DFT results

At the MS0 level, In2Al2Sb3As [#160] shows a cell volume per atom of 31 Å³/atom.